formula  case  theory  remark  result
melt-quenched amorphous LaAlO3  silicon substitutional on oxygen (SiO), mean over sites  HSE06  this method failed its lab check; a learned potential made the glass  transition level above valence band (+2/+1) 4.20 eV; transition level below conduction band (+2/+1) 1.07 eV; transition level above valence band (+1/0) 3.67 eV; transition level below conduction band (+1/0) 1.59 eV; transition level above valence band (0/-1) 4.46 eV; transition level below conduction band (0/-1) 0.81 eV
melt-quenched amorphous Ta2O5  ytterbium substitutional on tantalum (YbTa), mean over sites  HSE06  this method failed its lab check; a learned potential made the glass  transition level above valence band (0/-1) 1.82 eV; transition level below conduction band (0/-1) 3.06 eV; transition level above valence band (-1/-2) 1.30 eV; transition level below conduction band (-1/-2) 3.59 eV; transition level above valence band (0/-2) 1.56 eV; transition level below conduction band (0/-2) 3.33 eV
amorphous AlN  interstitial F, mean over sites  r²SCAN  the same calculation in HSE06 failed its lab check in oxides; a learned potential made the glass  transition level above valence band (0/-1) 0.30 eV
melt-quenched amorphous Al3NO3  carbon substitutional on oxygen (CO), mean over sites  HSE06  this method failed its lab check in oxides; a learned potential made the glass  transition level above valence band (-1/-2) 2.96 eV; transition level below conduction band (-1/-2) 1.61 eV; transition level above valence band (+2/0) 2.00 eV; transition level below conduction band (+2/0) 2.57 eV; transition level above valence band (+1/-1) 2.39 eV; transition level below conduction band (+1/-1) 2.18 eV